Simulation summary

Formula, Case, Theory, Remark, "log₁₀ of the reaction probability per gas-surface collision at 300 °C, without blocking by the layer"
elementary step HCOOH* → COOH* + H* on EtCp-covered Rh(211) (1.7 EtCp nm⁻²), slab area 1.78 × 10⁻¹⁴ cm² per cell, harmonic transition-state theory on rev-vdW-DF2, this method missed its lab check on clean surfaces' barriers; any barrier to entering the layer is left out, 0.0